Simulation summary

formula, case, functional, remark, stable charge state q at EF = EV (In0.5Ga0.5As) [e], lowest-energy charge state with the Fermi level at the In0.5Ga0.5As CBM [e]
"As dangling bond (backed by one As, one Ga and one In) with added F near the interface of Al2O3 on As-terminated In0.5Ga0.5As(001)", "0.9 Å into the In0.5Ga0.5As from its upper (001) interface with Al2O3, arsenic-terminated (interface 1)", HISS, one site in one model; shallow levels aren't counted; a lower structure may be missing; the passivant doesn't stay bonded at the defect; the defect moves or rebonds away from this site, -1, -2